compound, system, functional, remark, Ns↑ − Ns↓ in the atom's PAW sphere [electrons]
amorphous InGaZnO4 of low density (4.75 g/cm³), "H atom (neighbours Ga at 1.63 Å (which has 3 O), Zn at 1.74 Å (3 O); nearest O at 2.71 and 2.77 Å) at an O vacancy holding one H (charge 0; as H on metal; the missing O was bonded to 2 Ga and 1 Zn; nearest metals Zn at 1.7 Å, Ga at 1.7 Å, Ga at 2.7 Å, Ga at 3.6 Å and In at 3.8 Å)", r²SCAN, a learned potential made the glass; it may ionize in a larger cell; this form is never the stable one in HSE06, 0.003